Within HISS, substitutional Tc on the Si site in beta-Si3N4 (P63/m, No. 176) (M_tot = 1 μ_B at q = 0, M_tot = 0 μ_B at q = -1) (remark: such values missed their lab check) is found to have a relaxation energy (charge 0, from the geometry of charge -1) of 0.71 eV, a Huang Rhys factor (charge 0, from the geometry of charge -1) of 12, an effective phonon energy (charge 0, along the 0/-1 configuration coordinate) of 47 meV, a relaxation energy (charge -1, from the geometry of charge 0) of 0.73 eV, a Huang Rhys factor (charge -1, from the geometry of charge 0) of 12 and an effective phonon energy (charge -1, along the 0/-1 configuration coordinate) of 48 meV.
Within r2SCAN+rVV10, a free-standing fluorite-type CeO2 (Fm-3m) nanosheet with (100) faces and 6 cation layers (each face with 1 extra O in peroxide form per 29 Å² surface cell) (remark: not checked against measurements) is found to have a surface energy (mean of both faces, relative to the crystal and free O2 at 0 K) of 1.68 J/m², an energy relative to the bulk cubic (fluorite, Fm-3m) phase and free O2 at 0 K of 515.7 meV per cation, an energy change from the bare film (per O added as a peroxide, taking up O2, negative if favorable) of -0.434 eV, a magnitude of the difference between its faces' vacuum levels of 0.00 eV and a change in ionisation energy from the bare film (from the bulk band edge, mean of both faces) of 0.30 eV.
Within ωB97M-V//r2SCAN+rVV10, the reaction O-H* + Ta(NtBu)(NEt2)3 → O-Ta(NtBu)(NEt2)2* + HNEt2 (first ligand exchange) on hydroxylated α-Al2O3(0001) with 15.3 bridging OH/nm² (in-plane supercell area 1.37 nm²) (remark: r2SCAN+rVV10 missed its lab check on barriers) is found to have an activation barrier (largest rise from a minimum to a saddle) of 1.05 eV, a transition-state energy (relative to the separated reactants) of -0.33 eV and a reverse barrier (from an intermediate) of 0.25 eV.
Within HSE, a Si vacancy with 3 added H atoms near the Si4O5N2/Si(001) interface (at a depth of 1.0 Å in the Si from interface 1) (remark: one site in one model; one charge is only metastable; this method missed its lab check) is found to have a transition level above valence band of Si (+2/+1) of -0.97 eV.
Within r²SCAN, the complex formed by interstitial H and substitutional W on the Hf site in ordered Hf0.5Zr0.5O2 (Pc, No. 7) (M_tot = 0 μ_B at q = +3, M_tot = 1 μ_B at q = +2) (remark: the pair isn't bound at some charges; such barriers missed their lab check, and real ones can be far lower) is found to have a Marcus capture barrier (electron capture at charge +3) of 0.48 eV.
Within PBEsol on HSE06 geometries, substitutional Hg on the Al site in wurtzite AlN (P63mc, No. 186) (charge +1, spin 1, about Cs symmetry, nucleus: Al with 4 N at 1.87 to 1.89 Å, 1.89 Å from the atom with the most spin, mean of 2 alike) (remark: the sign means little, as η is near 1) is found to have a quadrupole coupling eQVzz/h of ²⁷Al of 2.99 MHz.
Within DD-r2SCAN, Si on C's site next to interstitial F in 4H-SiC (P63mc) (on the quasi-cubic site of C, net spin 1 μB at charge +2 and 0 μB at charge +1, in a metastable form at charge +2) (remark: one charge is never the lowest (negative U); such values missed their lab check) is found to have a relaxation energy (charge +2, from the geometry of charge +1) of 0.36 eV, a Huang Rhys factor (charge +2, from the geometry of charge +1) of 7.9, an effective phonon energy (charge +2, along the +2/+1 configuration coordinate) of 38 meV, a relaxation energy (charge +1, from the geometry of charge +2) of 0.42 eV, a Huang Rhys factor (charge +1, from the geometry of charge +2) of 8.6 and an effective phonon energy (charge +1, along the +2/+1 configuration coordinate) of 41 meV.
CF3 adsorbed on H-terminated Si(111), with one H on each top Si atom (associative (non-dissociative) adsorption at 0.87 nm⁻²) was studied in r2SCAN+rVV10 (remark: at best metastable, as a reacted form is lower in r2SCAN+rVV10; a bond of the surface opens), where its shortest bond from adsorbate C to surface Si equals 1.97 Å and its largest change in C-F bond length on adsorption equals 0.036 Å.
Within r2SCAN on r2SCAN+rVV10 geometries, an F atom (bonded to C; one of 2 alike) of intact adsorbed CHF3 on clean (-111) face of ZrO2 in the monoclinic phase (at a coverage of 0.75/nm²) is found to have a Bader charge of F (ground state) of -0.66 e, a Bader charge of F (with the core hole, counting its charge) of 0.09 e, an adsorbate's gain of Bader electrons with the core hole (which overstates the charge transfer) of 0.10 and a range of the initial-state F 1s shifts over the like atoms (highest less lowest) of 0.18 eV.
Within LAK on r2SCAN geometries, an O atom (neighbours Ga at 1.87 Å (which has 5 O), In at 2.06 Å (5 O), In at 2.13 Å (6 O); 2.66 Å from the defect) at an O vacancy holding one H (charge -1; as H on metal; the missing O was bonded to 2 Ga and 1 Zn; nearest metals Zn at 1.6 Å, Ga at 1.7 Å, Ga at 1.9 Å, Ga at 3.2 Å and Ga at 3.2 Å) in amorphous indium gallium zinc oxide with an atomic ratio of In:Ga:Zn = 1:4:1 (remark: such values missed their lab check; a learned potential made the glass; metals trap two of the electrons, and in HSE06 such forms are almost never as stable as charge +1) is found to have a quadrupole coupling C_Q of ¹⁷O of 4.43 MHz and a field-gradient asymmetry η of 0.52.
Within r2SCAN+rVV10, a shorted capacitor of wurtzite AlN (0001) between Al(111) electrodes (8 cation planes thick, fcc Al strained to fit the film, abrupt single-domain model, polarized from bottom to top, with one N vacancy in the layer of cation plane 6 from the bottom, one per 58 Å², neutral cell, planes counted from the interface that the polarization points away from) (remark: not checked against measurements; an electrode reconstructed) is found to have a mean cation Bader charge in cation plane 1 of 2.40 e, a mean cation Bader charge in cation plane 2 of 2.40 e, a mean cation Bader charge in cation plane 3 of 2.40 e, a mean cation Bader charge in cation plane 4 of 2.40 e, a mean cation Bader charge in cation plane 5 of 2.35 e and a mean cation Bader charge in cation plane 6 of 2.20 e.
Within HSE06 on r2SCAN geometries, a Zn atom (with a share of the trapped electrons; neighbours O at 2.00, 2.09 and 2.14 Å; nearest metal Zn at 2.47 Å; 1.85 Å from the defect) at an O vacancy holding one H (charge -1; as H on metal; the missing O was bonded to 1 In and 3 Zn; nearest metals Zn at 1.5 Å, Zn at 1.9 Å, In at 2.2 Å, Zn at 2.7 Å and Zn at 2.9 Å) in amorphous In-Zn mixed oxide with a molar In-to-Zn ratio of 1:3 (remark: such values missed their lab check; a learned potential made the glass; it may ionize in a larger cell; metals trap two of the electrons, and in HSE06 such forms are almost never as stable as charge +1) is found to have a quadrupole coupling C_Q of ⁶⁷Zn of 42.8 MHz and a field-gradient asymmetry η of 0.21.
Within r2SCAN + harmonic transition-state theory, a Si•(O₂Si) dangling bond near the Si(111)/SiO2 boundary (1.4 Å into the amorphous SiO2 from interface 1, total charge 0, reaction: Si-H + HF → Si-F + H2) (remark: one path at one site in one model; only H's modes are counted; no tunnelling; not checked against measurements) is found to have a kinetic isotope effect on the forward rate, hydrogen over deuterium (at 125 °C) of 3.2 and a kinetic isotope effect on the forward rate, hydrogen over deuterium (at 400 °C) of 2.2.
An O atom (bonded to 2 In and 2 Zn at 1.90 to 2.24 Å) in amorphous In-Zn mixed oxide with a molar In-to-Zn ratio of 1:5 (sample 5, generated by quenching, no defect introduced) was studied in HSE06 on r2SCAN geometries (remark: such values missed their lab check; a learned potential made the glass), where its quadrupole coupling C_Q of ¹⁷O equals 2.82 MHz.
Within HSE06 on r2SCAN+rVV10 geometries, an anatase TiO2 supercell of 16 formula units with 2 Al and 1 Mo substituting for Ti (energetically preferred among sampled configurations, mechanically free) (remark: the same calculation in r2SCAN+rVV10 missed its lab check; these methods wrongly put other TiO2 phases below rutile) is found to have an energy relative to the rutile phase of -57.6 meV per formula unit.
Within r²SCAN, interstitial H in niobium nitride Nb4N3 (I4/mmm, No. 139) (H at its preferred site, with 6 Nb in its coordination shell) (remark: rough, from a coarse k-mesh) is found to have a relaxation volume of 0.8 Å³.